DFT results

AuScTe<sub>2</sub> (P2<sub>1</sub>/c, No. 14) by r2SCAN+rVV10 → elastic constant (C44) 21.6 GPa, elastic constant (C55) 21.1 GPa, elastic constant (C66) 7.0 GPa, elastic constant (C15) -8.5 GPa, elastic constant (C25) -3.9 GPa, elastic constant (C35) -18.0 GPa
La<sub>4</sub>PdSe<sub>2</sub>S (P2/m, No. 10) by r2SCAN+rVV10 → elastic constant (C44) 43.2 GPa, elastic constant (C55) 34.7 GPa, elastic constant (C66) 31.6 GPa, elastic constant (C15) -5.5 GPa, elastic constant (C25) 13.5 GPa, elastic constant (C35) 3.9 GPa
Fe4CoGe2 (R-3m) by DFT-r2SCAN → elastic constant (C11) 247 GPa, elastic constant (C12) 101 GPa, elastic constant (C13) 88.5 GPa, elastic constant (C33) 219 GPa, elastic constant (C44) 58.4 GPa, elastic constant (C14) 19.9 GPa
LaFe2Ga (Pmma) by DFT-r2SCAN → elastic constant (C11) 134 GPa, elastic constant (C12) 63.3 GPa, elastic constant (C13) 35.6 GPa, elastic constant (C22) 156 GPa, elastic constant (C23) 42.6 GPa, elastic constant (C33) 120 GPa